We ran revPBE0 on AlNbO4 (I41md) and found that its calculated minimum direct band gap is 4.477 eV.